Computed values

tetragonal TiIr₈ [I4/mmm], (110)-oriented surface, 23.0 Å film by DFT-r2SCAN -> mean density of states in a window of roughly ±0.2 eV centred on E_F 1.086 states/eV per atom
tetragonal CaRu₂As₂ [I4/mmm] by WC -> mean density of states in a window of roughly ±0.2 eV centred on E_F 0.304 states/eV per atom
tetragonal Hf₃Zr₂CN₄ [I4mm], (110)-oriented surface, 4.5 Å film by DFT-r2SCAN -> mean density of states in a window of roughly ±0.2 eV centred on E_F 0.475 states/eV per atom
tetragonal InAl₅ [P4/mmm], (110)-oriented surface, 6.3 Å film by DFT-PBEsol (remark: doubtful) -> mean density of states in a window of roughly ±0.2 eV centred on E_F 0.435 states/eV per atom
tetragonal LaAgCuGe₂ [I-4m2], (100)-oriented surface, 6.4 Å film by DFT-PBEsol (remark: doubtful) -> mean density of states in a window of roughly ±0.2 eV centred on E_F 0.543 states/eV per atom
Ca4Sn2N [I41/amd], (001) surface, 14.3 Å film by HSEsol -> mean density of states in a window of roughly ±0.2 eV centred on E_F 0.596 states/eV per atom
Fr2WOCl5 [I4mm] by DFT-PBEsol -> mean density of states in a window of roughly ±0.2 eV centred on E_F 0.483 states/eV per atom, G_H 5.68 GPa, VRH-averaged elastic modulus E 14.59 GPa, stiffness matrix element C11 17.39 GPa, stiffness matrix element C12 6.39 GPa, stiffness matrix element C13 8.67 GPa
orthorhombic WIrO₄ [Cmmm], (010)-oriented surface, 6.7 Å film by DFT-r2SCAN -> mean density of states in a window of roughly ±0.2 eV centred on E_F 0.684 states/eV per atom
Zr₄N₅, film with its surfaces parallel to the (100) planes, about 11 Å thick by DFT (LDA) -> mean density of states in a window of roughly ±0.2 eV centred on E_F 0.156 states/eV per atom
CaMn2NP [Cmcm], (100) surface, 3.6 Å film by DFT-HSE06 -> mean density of states in a window of roughly ±0.2 eV centred on E_F 0.152 states/eV per atom, near-E_F spin polarization 93.73 %, maximum atom-resolved spin moment 3.800 Bohr magnetons
tetragonal La₂YNi [P4mm] by DFT-PBEsol -> mean density of states in a window of roughly ±0.2 eV centred on E_F 1.233 states/eV per atom, ⟨v_F⟩ 3.011 10⁵ m/s, G_H 17.65 GPa, VRH-averaged elastic modulus E 46.01 GPa, stiffness matrix element C11 84.92 GPa, stiffness matrix element C12 27.87 GPa
RhPd3As8 [R-3], (0001) surface, 6.9 Å film by DFT-PBEsol (remark: doubtful: the cells may differ in a second way, such as a distortion that only some of them made, so their differences needn't come from the stated change) -> mean density of states in a window of roughly ±0.2 eV centred on E_F 0.510 states/eV per atom
tetragonal YMn₂Si₂ [I4/mmm], (100)-oriented surface, 7.7 Å film by HSE12 -> mean density of states in a window of roughly ±0.2 eV centred on E_F 0.324 states/eV per atom, near-E_F spin polarization 19.70 %, maximum atom-resolved spin moment 3.891 Bohr magnetons
orthorhombic La₅CoAu₂ [Pbam], (100)-oriented surface, 13.5 Å film by DFT-r2SCAN -> mean density of states in a window of roughly ±0.2 eV centred on E_F 0.966 states/eV per atom
CoSn8 [P-62m], (10-10) surface, 20.8 Å film by DFT-HSE06 -> mean density of states in a window of roughly ±0.2 eV centred on E_F 0.429 states/eV per atom
Co₃AuSn₂, film with its surfaces parallel to the (10-10) planes, about 11 Å thick (on the ordered crystal's own axes) by mBEEF -> mean density of states in a window of roughly ±0.2 eV centred on E_F 0.540 states/eV per atom, near-E_F spin polarization -24.85 %, maximum atom-resolved spin moment 1.804 Bohr magnetons